* freestanding HfO2 membrane with (011) faces and 8 cation layers, derived from the polar oIII polymorph (Pca2_1), polarization along c, H2O adsorbed on both sides, 5 per side per 37 Å² surface cell: r2SCAN+rVV10 (remark: not checked against measurements) mean Bader charge of H2O bound to no cations (at the polarization's negative face) -0.01 e, ⟨d(M–H2O)⟩ for H2O bound to 1 cation on the P− face 2.27 Å, mean Bader charge on H2O bonded to 1 cation at the negative polar face 0.02 e
* freestanding ZrO2 membrane with (010) faces and 6 cation layers, derived from the polar oIII polymorph (Pca2_1), polarization along c, H2O adsorbed on both sides, 3 per side per 27 Å² surface cell: r2SCAN+rVV10 (remark: not checked against measurements) average Bader charge of surface H2O not bonded to any cation 0.00 e
* unsupported 6-cation-layer Hf0.5Zr0.5O2 (100) slab cleaved from the antipolar Pbca phase, indexing cell: 10.0 × 5.2 × 5.1 Å, cation order: alternating Hf/Zr planes, H2O coverage: 3 per 27 Å² cell on each face: r2SCAN+rVV10 (remark: not checked against measurements; some molecules are loosely bound and turn easily; sensitive to the arrangement of H) mean Bader charge of H2O bound to no cations (at the face with the lower vacuum level) 0.00 e